{"formula": "SrAuSi", "sg": "P-6m2", "xc": "DFT (PBEsol)", "bulk modulus [GPa]": 68}
{"formula": "TaRu2", "sg": "Cmmm", "xc": "HSE12", "bulk modulus [GPa]": 294}